First-principles data

ZnAg$_2$SiSe$_4$ (No. 1) was studied in HSE06 (remark: doubtful: it includes the strain energy of another functional's geometry), where its energy per atom referenced to the I-4 atomic arrangement equals 40.80 meV atom⁻¹. Within PBE, cadmium indium telluride (CdIn$_2$Te$_4$) (No. 40) is found to have an energy per atom referenced to the I-4 atomic arrangement of 13.76 meV atom⁻¹. Within rigid-ion Morse (force field), TiZrCaSrO$_6$ (No. 113) is found to have an energy per atom referenced to the I-4 atomic arrangement of 8.255 meV atom⁻¹. Within LAK, indium gallium aluminum nitride (In$_2$GaAlN$_4$) (No. 121) (remark: doubtful: it includes the strain energy of another functional's geometry) is found to have an energy per atom referenced to the I-4 atomic arrangement of 37.88 meV atom⁻¹. Within PET-MAD-S 1.6 (machine-learned potential), zinc gallium sulfide (ZnGa$_2$S$_4$) (No. 39) is found to have an energy per atom referenced to the I-4 atomic arrangement of 15.49 meV atom⁻¹. Within PET-OMat-S (machine-learned potential), zinc gallium telluride (ZnGa$_2$Te$_4$) (No. 40) is found to have an energy per atom referenced to the I-4 atomic arrangement of 13.17 meV atom⁻¹. silver zinc tin telluride (Ag$_2$ZnSnTe$_4$) (No. 42) was studied in PBEsol, where its energy per atom referenced to the I-4 atomic arrangement equals 16.99 meV atom⁻¹. HgGa2S4 (Ama2) was studied in PBE (remark: doubtful: it includes the strain energy of another functional's geometry), where its energy per atom referenced to the I-4 atomic arrangement equals 43.98 meV atom⁻¹. Ag2CdSiSe4 (Aem2) was studied in RPBE (remark: doubtful: it includes the strain energy of another functional's geometry), where its energy per atom referenced to the I-4 atomic arrangement equals 5.702 meV atom⁻¹. Within PET-OMat-S (machine-learned potential), copper zinc tin selenide (Cu$_2$ZnSnSe$_4$) (No. 42) is found to have an energy per atom referenced to the I-4 atomic arrangement of 1.335 meV atom⁻¹. Within HSE06, Mg2SnSiN4 (Ama2) (remark: doubtful: it includes the strain energy of another functional's geometry) is found to have an energy per atom referenced to the I-4 atomic arrangement of 67.72 meV atom⁻¹. Within PBE, cadmium gallium selenide (CdGa$_2$Se$_4$) (No. 39) (remark: doubtful: it includes the strain energy of another functional's geometry) is found to have an energy per atom referenced to the I-4 atomic arrangement of 17.61 meV atom⁻¹. AlGaBiInSb$_4$ (No. 39) was studied in r2SCAN+rVV10 (remark: doubtful: it includes the strain energy of another functional's geometry), where its energy per atom referenced to the I-4 atomic arrangement equals -0.556 meV atom⁻¹. silver gallium aluminum sulfide (Ag$_2$GaAlS$_4$) (No. 39) was studied in HSE03 (remark: doubtful: it includes the strain energy of another functional's geometry), where its energy per atom referenced to the I-4 atomic arrangement equals 68.55 meV atom⁻¹. zinc indium selenide (ZnIn$_2$Se$_4$) (No. 40) was studied in PBEsol+U (remark: doubtful: it includes the strain energy of another functional's geometry), where its energy per atom referenced to the I-4 atomic arrangement equals 11.34 meV atom⁻¹. lithium copper gallium sulfide (LiCuGa$_2$S$_4$) (No. 40) was studied in MS2 (remark: doubtful: it includes the strain energy of another functional's geometry), where its energy per atom referenced to the I-4 atomic arrangement equals 59.51 meV atom⁻¹. SnHfSrBaO$_6$ (No. 84) was studied in r2SCAN, where its energy per atom referenced to the I-4 atomic arrangement equals 0.142 meV atom⁻¹. Within PET-OMat-S (machine-learned potential), InGaAl2N4 (I-42m, No. 121) is found to have an energy per atom referenced to the I-4 atomic arrangement of 9.316 meV atom⁻¹. TiZrSrBaO$_6$ (No. 85) was studied in PBEsol, where its energy per atom referenced to the I-4 atomic arrangement equals -3.249 meV atom⁻¹. silver copper indium selenide (AgCuIn$_2$Se$_4$) (No. 40) was studied in PBEsol, where its energy per atom referenced to the I-4 atomic arrangement equals 39.06 meV atom⁻¹. Within PET-OMAD-S (machine-learned potential), gold zinc tin selenide (Au$_2$ZnSnSe$_4$) (No. 121) is found to have an energy per atom referenced to the I-4 atomic arrangement of 14.71 meV atom⁻¹. zinc gallium selenide (ZnGa$_2$Se$_4$) (No. 42) was studied in optB86b-vdW (remark: doubtful: it includes the strain energy of another functional's geometry), where its energy per atom referenced to the I-4 atomic arrangement equals 6.141 meV atom⁻¹.